## Ti4CrGa3 in I4/mmm, Ta substituting for Ti, 1 in 16
PBEsol results
density of states within about 0.4 eV of the Fermi level: 0.690 states/eV per atom

## AlAs in No. 136, substitutional tin on the arsenic site, on 1 of 16 sublattice sites
r2SCAN+D3(BJ) results
remark: doubtful: it includes the strain energy of another functional's geometry
substitution energy: 2.74 eV

## Sr2AgGa3Ge4 in P-4m2, neutral Ga interstitial, 30-atom cell, from the pure elements
LDA results
remark: doubtful: it includes the strain energy of another functional's geometry
formation energy: 1.19 eV

## ZrTiSe₂Te₂, substitutional scandium on the zirconium site in a sheet, on 1 of 12 sublattice sites
PBEsol results
lattice constant a: 3.657 Å
lattice constant b: 6.369 Å
height between the outermost atoms: 3.654 Å
mean distance from the doped site to its 6 nearest neighbours: 2.722 Å
change in area per atom: 0.137 %

## MgSc₂CSn in No. 10, substitutional cadmium on the magnesium site, on 1 of 6 sublattice sites
r2SCAN-L results
remark: doubtful: it includes the strain energy of another functional's geometry
substitution energy: 1.22 eV

## Ti₃C₂Si in No. 194
r²SCAN results
density of states within about 0.4 eV of the Fermi level: 0.302 states/eV per atom

## In₄Al₂P₂SbAs₃ in No. 6
r²SCAN results
density: 4.796 g/cm³
mean distance to the nearest neighbour: 2.519 Å
lattice constant a: 7.299 Å
lattice constant b: 4.217 Å
lattice constant c: 10.37 Å
β of the conventional cell: 90.05 °

## Ti2RuRh in Fm-3m, (110) surface, 4.3 Å film
vdW-DF3-opt1 results
density of states within about 0.2 eV of the Fermi level: 0.910 states/eV per atom

## CaIrSn₃ in No. 107
r2SCAN+SOC results
formation energy: -0.41 eV/atom

## IrCoNi₄Al₆ in No. 107, neutral antisite cobalt on the nickel sublattice (site 1 of 4), 24-atom supercell
vdW-DF-cx results
density of states within about 0.4 eV of the Fermi level: 0.501 states/eV per atom
net spin moment of the cell: 0.010 μB
largest spin moment on one atom: 0.006 μB

## La₃Al₄Ge₂ in No. 12, substitutional zinc on the germanium site, on 1 of 6 sublattice sites
HSE06 results
substitution energy: 0.98 eV

## Cs2AgPbCl6 in I4/m
HSE06 results
density of states within about 0.4 eV of the Fermi level: 0.116 states/eV per atom